## WPt$_3$ (001) (Pmmn, orthorhombic), slab: large
BEEF-vdW, on RPBE's structures results
adsorption energy of C by BEEF-vdW: 1.97 eV
adsorption energy of O by BEEF-vdW: -0.91 eV
adsorption energy of C less that of O by BEEF-vdW: 2.88 eV